When a (110) slab of monoclinic AuAlS2 in No. 13 (12.6 Å film) is calculated with HSE06, the IP is 6.5 eV.
When a (100) slab of monoclinic LuSeO3F in No. 11 (8.5 Å film) is calculated with TM, the IP is 7.4 eV.
When a (100) slab of orthorhombic EuI2 in No. 62 (12.1 Å film) is calculated with HISS, the IP is 6.4 eV.
When a (11-20) slab of rhombohedral CdInPS in No. 160 (8.3 Å film) is calculated with HSE03, the IP is 6.0 eV.